aqueous [Zn(HCO3)(OH)(H2O)4], octahedral, singlet, ligand bound by 1 O, protonated at O; ligand, in any protonation state: carbonate by B3LYP-D4/C-PCM with 12 explicit outer waters => mean zinc–ligand oxygen bond length 2.074 Å, mean Zn–O(hydroxido) bond length 2.001 Å, mean Zn–O(H2O) bond length 2.205 Å, number of hydrogen bonds accepted from the solute by outer-shell water molecules 8, number of hydrogen bonds accepted from outer-sphere water molecules 5
[Zn(SO3)(H2O)5] in aqueous solution, octahedral, singlet, ligand bound by 1 O; ligand, in any protonation state: sulfite by B3LYP-D4/C-PCM with 12 explicit outer waters => mean zinc–ligand oxygen bond length 2.114 Å, mean Zn–O(H2O) bond length 2.150 Å, number of hydrogen bonds accepted from the solute by outer-shell water molecules 8, number of hydrogen bonds accepted from outer-sphere water molecules 7